When Li3Sr2TaN4 [Pnnm] is calculated with r2SCAN meta-GGA, the hole effective mass along the c axis is 0.89 m0, the hole effective mass along the b axis is 2.5 m0 and the hole effective mass along a is 8.1 m0. When Sc6MgCu5 [Cmmm] is calculated with r2SCAN meta-GGA, the Re εr at 633 nm wavelength is -2.3 and the absorptive part ε2 of the complex permittivity for 633 nm light is 9.3. We ran r²SCAN+rVV10 shifted to the HSE06 gap on Ba2MgAl2As4 [C2/m] and found that its n(0) is 3.10, its ion-clamped dielectric constant is 9.63, its n at 589 nm is 3.77, its optical anisotropy Δn in the long-wavelength limit is 0.094, its birefringence at 589 nm is 0.684 and its threshold energy for direct absorption of 1 per micrometer is 1.40 eV. We ran r2SCAN meta-GGA on Ta2Ni4Zn3 [P-3m1] and found that its main component Vzz of the EFG tensor at Ta is 4.69 ×10²¹ V/m², its ηQ(Ta) is 0.00, its abs(CQ) for Ta is 360 MHz and its Ta NQR frequency ν_NQR (highest line) is 77.1 MHz. We ran HSE06 hybrid DFT on Na2SiP2 [Ibam] and found that its theoretical direct gap Eg^dir is 2.03 eV and its theoretical E_gap with SO coupling is 1.57 eV. We ran r²SCAN+U on CaNp(PO4)2 [C2] and found that its avg. Bader charge (Ca) is 1.69 e, its avg. Bader charge (Np) is 2.72 e, its avg. Bader charge (P) is 3.87 e and its avg. Bader charge (O) is -1.52 e. We ran r²SCAN+rVV10 on CsLiIn2I8 [P-3] and found that its main component Vzz of the EFG tensor at Cs is 0.03 ×10²¹ V/m², its ηQ(Cs) is 0.00, its abs(CQ) for Cs is 0.0025 MHz, its Cs NQR frequency ν_NQR (highest line) is 0.0005 MHz, its main component Vzz of the EFG tensor at Li is 0.00 ×10²¹ V/m² and its main component Vzz of the EFG tensor at In is -0.32 ×10²¹ V/m². When NH4VP2O7 [P21/c] is calculated with r²SCAN+U, the G is 40.9 GPa, the E-modulus is 99.5 GPa, the Poisson's ratio (μ) is 0.22, the density ρ is 2.68 g cm⁻³, the bulk modulus is 55.2 GPa and the universal elastic anisotropy index is 0.83. We ran r2SCAN meta-GGA on Ti5Co [Cmcm] and found that its absorption cross section per unit volume of a small sphere in water from 400 to 700 nm is 12 μm²/μm³ and its absorption cross section per unit volume of a small sphere in water from 700 to 1350 nm is 4.3 μm²/μm³. When In8Ga2Bi [C2/m] is calculated with r2SCAN meta-GGA, the E_f is 0.06 eV/atom. When C8H9NO4S [P-1] is calculated with r²SCAN+rVV10, the theoretical logarithmic volume derivative of the minimum direct bandgap is -0.06 eV and the bulk modulus is 11.4 GPa. We ran r2SCAN meta-GGA on PdCuAu2 [P4/mmm] and found that its mean atomic volume is 15.4 Å³ per atom. We ran r2SCAN meta-GGA on CaY2F8 [Fmm2] and found that its main component Vzz of the EFG tensor at Ca is 1.37 ×10²¹ V/m², its ηQ(Ca) is 0.59, its abs(CQ) for Ca is 1.35 MHz, its Ca NQR frequency ν_NQR (highest line) is 0.279 MHz, its main component Vzz of the EFG tensor at Y is -1.17 ×10²¹ V/m² and its ηQ(Y) is 0.79. When UTeBr3 [P2/c] is calculated with r²SCAN+rVV10, the μ_0M_s is 0.13 T. When SrAgAuGa2 [Imm2] is calculated with r2SCAN meta-GGA, the colour parameter L* is 85, the colour parameter a* is -1, the b* coordinate in CIELAB colour space is 1 and the C* value in CIELAB color space is 2. We ran r2SCAN meta-GGA on Ru2Sn3 [P-4c2] and found that its G is 63.8 GPa, its E-modulus is 166 GPa, its Poisson's ratio (μ) is 0.30, its density ρ is 9.69 g cm⁻³, its bulk modulus is 139 GPa and its universal elastic anisotropy index is 0.39. We ran r2SCAN meta-GGA on Ca2Pd3Ge2 [Pmma] and found that its Im ε_inter at ħω = 0.5 eV is 53, its Im ε_inter at ħω = 0.75 eV is 39, its Im ε_inter at ħω = 1 eV is 26, its Im ε_inter at ħω = 1.25 eV is 19, its Im ε_inter at ħω = 1.5 eV is 29 and its Im ε_inter at ħω = 2 eV is 14. We ran r2SCAN meta-GGA on Cs2LiVO4 [Cmc21] and found that its G is 11.8 GPa, its E-modulus is 31.6 GPa, its Poisson's ratio (μ) is 0.34, its density ρ is 4.25 g cm⁻³, its bulk modulus is 31.8 GPa and its universal elastic anisotropy index is 2.4. When Ga3Ge [I4/mmm] is calculated with r2SCAN meta-GGA, the unscreened free-carrier plasma energy ħω_p is 11.29 eV, the unscreened plasma energy (minimum over polarisation directions) is 11.20 eV, the first (lowest) plasmon energy is 14.28 eV, the negative of the ratio of the real to the imaginary part of the permittivity at 633 nm is 1.4, the absorptance averaged over the solar spectrum in the opaque limit is 11 % and the daylight transmission at 10 nm thickness is 7 %. We ran r²SCAN+U on Li3CeBr6 [C2] and found that its electron effective mass mn* (density of states) is 29 m0, its effective density of states in the conduction band at 300 K is 3.9e+21 cm^-3, its energy separation to the next conduction band of the same spin is 0.00 eV, its ΔE from CBM to opposite-spin CBM is 0.85 eV, its hole density-of-states effective mass is 26 m0 and its NV (300 K) is 3.3e+21 cm^-3. When Ni7GaSb2As2 [I4/mmm] is calculated with r2SCAN meta-GGA, the mean atomic volume is 15.2 Å³ per atom. When Ca2Ni4ZnSn3 [P-4m2] is calculated with r2SCAN meta-GGA, the theoretical band gap is 0.00 eV. We ran r2SCAN meta-GGA on La3NiInS7 [P63] and found that its main component Vzz of the EFG tensor at La is -10.8 ×10²¹ V/m², its ηQ(La) is 0.74, its abs(CQ) for La is 53.8 MHz, its La NQR frequency ν_NQR (highest line) is 10.9 MHz, its main component Vzz of the EFG tensor at Ni is 1.11 ×10²¹ V/m² and its ηQ(Ni) is 0.00. We ran r²SCAN+rVV10 on Tl3Y2SbSe6 [C2/m] and found that its E_f is -1.20 eV/atom.